DFT results

* C24H16S2 (P21/c), at 2 GPa: DFT-LDA harmonic mean of the directional hole effective masses 2.016 m₀
* AgSc₂AsSe₂ (I4̄m2): r2SCAN meta-GGA harmonic mean of the directional hole effective masses 0.965 m₀, isotropic shear modulus μ (Hill approximation) 8.42 GPa, VRH Young's modulus 24.02 GPa, single-crystal elastic constant C11 73.07 GPa, single-crystal elastic constant C12 46.10 GPa
* Bi2OS2 (P4/nmm), at 2 GPa: vdW-DF-cx harmonic mean of the directional hole effective masses 0.191 m₀
* magnesium tin oxide (Mg₂SnO₄) (C2/m), +0.75% [100] uniaxial strain: MVS harmonic mean of the directional hole effective masses 2.354 m₀
* Ag₂Al₂S₃Te (C2): r2SCAN meta-GGA (remark: doubtful) harmonic mean of the directional hole effective masses 1.373 m₀
* yttrium gallium oxide (Y₃GaO₆) (Cmc2₁), under biaxial strain of -1% in the (001) plane: HSE06 hybrid DFT (remark: doubtful) harmonic mean of the directional hole effective masses 1.994 m₀
* MgCd3Zn2S6 (P3m1): r2SCAN meta-GGA harmonic mean of the directional hole effective masses 0.570 m₀
* C24H14N2O2Te2 (P21/c): DFT-LDA (remark: doubtful) harmonic mean of the directional hole effective masses 2.818 m₀
* Rb₂SBr₄ (I4/mmm), [100], [001] shear strain component = +4.5%: PBEsol+D3 (remark: doubtful) harmonic mean of the directional hole effective masses 4.393 m₀
* GeCO4 (I-4): optPBE-vdW (remark: doubtful) harmonic mean of the directional hole effective masses 2.997 m₀
* SrClI (C2/m), lattice parameters set to CaClI values: HSE06+D3(BJ) (remark: doubtful) harmonic mean of the directional hole effective masses 1.016 m₀
* Ge₂H₆O₂S (Cmcm): MGGAC harmonic mean of the directional hole effective masses 1.697 m₀
* Mo2O2ICl7 (P1), at 1 GPa: r2SCAN+rVV10 (remark: doubtful) harmonic mean of the directional hole effective masses 3.345 m₀
* titanium tin platinum sulfide (Ti₂SnPtS₈) (P3m1): GLLB-SC harmonic mean of the directional hole effective masses 1.900 m₀
* C₆H₆N₄O₂ (P1̄): HISS (remark: doubtful) harmonic mean of the directional hole effective masses 4.721 m₀
* SrGe₅Te₆ (C2/m), lattice parameters set to SrSn₅Te₆ values: HSE06 hybrid DFT (remark: doubtful) harmonic mean of the directional hole effective masses 0.431 m₀
* magnesium hafnium titanium nitride (Mg₂HfTiN₄) (P1): r2SCAN meta-GGA (remark: doubtful: the cells may differ in a second way, such as a distortion that only some of them made, so their differences needn't come from the stated change) harmonic mean of the directional hole effective masses 1.427 m₀, ΔE relative to the P2/m configuration -4.981 meV per atom
* Mg₃Hg₂S₃Te₂ (I4̄m2): DFT (PBEsol) (remark: doubtful) harmonic mean of the directional hole effective masses 0.239 m₀
* InB₃N₄ (Amm2), under biaxial strain of +0.75% in the (010) plane: mTASK harmonic mean of the directional hole effective masses 0.635 m₀
* BI₃ (P6₃/m), 8 GPa: optB86b-vdW harmonic mean of the directional hole effective masses 0.517 m₀
* palladium platinum cadmium sulfide (Pd₂PtCd₂S₈) (C2/m): SG4 (remark: doubtful) harmonic mean of the directional hole effective masses 2.394 m₀
* C6H6BFO2 (P21/c), -1% biaxial strain in the (010) plane: r2SCAN+D3(BJ) harmonic mean of the directional hole effective masses 4.345 m₀, strain-induced change in total energy 0.237 meV per atom, avg. in-plane stress (+ = tension) -0.449 GPa
* Ge₂H₂Cl₄ (P2₁/c): HSE06 hybrid DFT (remark: doubtful) harmonic mean of the directional hole effective masses 2.570 m₀
* C26H12S8 (P-1), at 1 GPa: DFT-LDA (remark: doubtful) harmonic mean of the directional hole effective masses 0.897 m₀